First-principles data

compound	system	theory	remark	result
amorphous InGaZnO₄ quenched at 3 K/ps	Ga atom (neighbours O at 1.82, 1.86 and 1.86 Å; nearest metal Zn at 2.96 Å; 2.03 Å from the defect) with the most spin in its sphere at an O vacancy holding one H (charge 0; as H on metal; the missing O was bonded to 1 In, 1 Ga and 1 Zn; nearest metals Ga at 2.0 Å, In at 2.0 Å, Zn at 2.1 Å, Zn at 2.8 Å and Ga at 3.0 Å)	DFT (r2SCAN)	a learned potential made the glass; it may ionize in a larger cell; this form is never the stable one in HSE06	net s spin on the atom (in its PAW sphere) 0.084 electrons; net p spin on the atom (in its PAW sphere) 0.083 electrons; net d spin on the atom (in its PAW sphere) 0.006 electrons
a-In–Ga–Zn–O with cation ratio In:Ga:Zn = 3:2:1	O atom (neighbours Zn at 1.98 Å (which has 4 O), In at 2.11 Å (6 O), In at 2.11 Å (6 O), In at 2.54 Å (7 O); 2.55 Å from the defect) at interstitial H (charge 0; as H on metal; nearest metals Zn at 1.7 Å, Zn at 2.3 Å, Ga at 2.9 Å, Ga at 3.2 Å and Ga at 3.3 Å)	LAK on r2SCAN geometries	a learned potential made the glass; the structure isn't a minimum in HSE06; this form is never the stable one in HSE06	net s spin on the atom (in its PAW sphere) 0.007 electrons; net p spin on the atom (in its PAW sphere) 0.100 electrons
amorphous gallium-zinc oxide (5:1 Ga:Zn)	O atom (neighbours Ga at 1.84 Å (which has 5 O), Ga at 1.89 Å (3 O), Zn at 1.97 Å (5 O); 3.1 Å from the defect) at an O vacancy holding one H (charge 0; as H on metal; the missing O was bonded to 2 Ga and 1 Zn; nearest metals Ga at 1.9 Å, Ga at 2.0 Å, Zn at 2.3 Å, Ga at 3.2 Å and Ga at 3.3 Å)	LAK on r2SCAN geometries	a learned potential made the glass; it may ionize in a larger cell; this form is never the stable one in HSE06	net s spin on the atom (in its PAW sphere) 0.007 electrons; net p spin on the atom (in its PAW sphere) 0.050 electrons